DFT results

model SiOCH: methylated a-SiO$_2$, 2.8 Si-CH$_3$ nm⁻², 1.4 OH nm⁻², reaction O-[C5H15N2Si]* + Ru(EtCp)2 → O-Ru(EtCp)* + [C5H15N2Si]EtCp (Ru(EtCp)2 = bis(ethylcyclopentadienyl)ruthenium) at a full inhibitor layer of tris(dimethylamino)(methyl)silane (bound by SiMe(NMe2)3 + H* → SiC5H15N2* + C2H7N; 0.7 per nm²), A = 1.45 nm² per cell / optB88-vdW//r2SCAN+rVV10 (remark: not checked against measurements; from a constrained structure, not a true saddle; one patch of a glass that a learned potential made; the slab may have a lower form) / transition-state energy relative to the separated reactants 3.26 eV / energy barrier with respect to the adsorbed state 4.18 eV